Calculations on ZrGeO4 (I41/amd) with AM05 (remark: doubtful: it includes the strain energy of another functional's geometry) yield a formation energy of -2.50 eV/atom.

Calculations on substitutional Te on the Br site (Te_Br) in rhombohedral cesium hexafluorobromate (CsBrF6) (R-3m, No. 166) (1 in 4) with revTPSS yield a net spin moment of the cell of 1 μB and a largest spin moment on one atom of 0.220 μB.

Calculations on the (10-10) surface of YIrBi (P-62m) (13.1 Å film) with vdW-DF-cx yield a calculated band gap of 0.00 eV.

With HSE06, we obtain for orthorhombic Cu3AsTe4 (Pmn21, No. 31) a density of states within about 0.4 eV of the Fermi level of 0.226 states/eV per atom.

Calculations on a neutral S vacancy (site 5 of 5) in CdZn5S5Se (Cm) (36-atom cell, from the pure elements) with r2SCAN+D4 yield a formation energy of 3.83 eV.

Calculations on Ca2LaAg2Al7 (R-3m) with HSE06 yield a density of states within about 0.4 eV of the Fermi level of 0.310 states/eV per atom.

Calculations on the (10-11) surface of trigonal Sc2Hf3N4 (P-3m1, No. 164) (10.8 Å film) with rev-vdW-DF2 yield a density of states within about 0.2 eV of the Fermi level of 0.346 states/eV per atom.

With HISS+SOC, we obtain for tetragonal V2Se (P4/nmm, No. 129) a calculated band gap of 0.00 eV.

Calculations on Se substituting for Te in PdTe (R-3m) (1 in 14) with r2SCAN+rVV10 yield a substitution energy of 0.14 eV.

Calculations on substitutional Br on the Se site (Br_Se) in B1 cadmium selenide (1 in 16) with r2SCAN+D3(BJ)-ATM+SOC (remark: doubtful: it includes the strain energy of another functional's geometry) yield a substitution energy of -0.67 eV.

With HISS, we obtain for the (10-10) surface of rhombohedral Ru5Rh (R32, No. 155) (8.1 Å film) (remark: doubtful: it includes the strain energy of another functional's geometry) a surface energy of 3.72 J/m2.

Calculations on Ca4La2As3O2 (I4/mmm) with r²SCAN yield a lattice constant a of 4.560 Å and a lattice constant c of 24.45 Å.

Calculations on the (1 1 0) surface of D03 Fe3Ge (8.0 Å film) with BEEF-vdW yield a work function of 4.78 eV.

With PET-MAD-S 1.6 (machine-learned potential), we obtain for orthorhombic Ag2TlAsS4 (I222, No. 23) a bulk modulus of 31 GPa.

Calculations on a neutral Ti-on-Nb antisite (next to 1 C and 5 N) in Ti3Nb2CN4 (I4mm) (50-atom cell) with HSE06 yield a density of states within about 0.4 eV of the Fermi level of 0.316 states/eV per atom.

Calculations on a neutral In self-interstitial (In_i) in tetragonal Ca5In (P4/mmm, No. 123) (24-atom cell) with r2SCAN+rVV10 yield a density of states within about 0.4 eV of the Fermi level of 0.865 states/eV per atom.